Simulation summary

the reaction Si(CH3)2(N(CH3)2)* → Si(CH3)(N(CH3)2)* + CH3* on Mo(110) by harmonic transition-state theory on r²SCAN+rVV10//rev-vdW-DF2 (remark: the same calculation in rev-vdW-DF2 missed its lab check on barriers) => log10 of the forward rate constant in s⁻¹ (200 °C) 6.9, log10 of the forward rate constant in s⁻¹ (300 °C) 8.0, log10 of the forward rate constant in s⁻¹ (400 °C) 8.7, log10 of the backward rate constant in s⁻¹ (300 °C, per site at unit coverages) 2.9
reaction Ru(tmm)* + O* → Ru(CH2C(CH)CH2)* + OH* on Ru(0001), tmm: trimethylenemethane by harmonic transition-state theory on RPBE//rev-vdW-DF2 => log10 of the forward rate constant in s⁻¹ (200 °C, per site at unit coverages) -1.7, log10 of the forward rate constant in s⁻¹ (300 °C, per site at unit coverages) 0.9, log10 of the forward rate constant in s⁻¹ (400 °C, per site at unit coverages) 2.7, log10 of the backward rate constant in s⁻¹ (300 °C, per site at unit coverages) 3.5